Simulation summary

r2SCAN run on Si3N4 in P31c, α-Si3N4-type structure, in shear on (0001) along [11-20], other stresses relaxed (remark: the indices depend on the axes' setting, which may be turned 180° about c from the usual one) finished: effective elastic constant of the slowest sound wave at shear strain γ = 35% = 26.0 GPa